Simulation summary

the reaction Ru(chd)(CO)* → Ru(CO)* + chd* on Ru(10-15), chd: 1,3-cyclohexadiene by harmonic transition-state theory on rev-vdW-DF2 (remark: this method missed its lab check on barriers; an adsorbate's ring lies on the surface, and has nearly left its metal) -> decadic logarithm of the forward rate coefficient in s⁻¹ at 200 °C 6.6, decadic logarithm of the forward rate coefficient in s⁻¹ at 300 °C 7.9, decadic logarithm of the forward rate coefficient in s⁻¹ at 400 °C 8.8